DFT results

RuSi2 (space group Fm-3m), in the NiSi2 lattice by DFT (PBEsol) -> frequency of the lowest Γ-point optical mode (negative values denote imaginary frequencies) 360.8 cm-1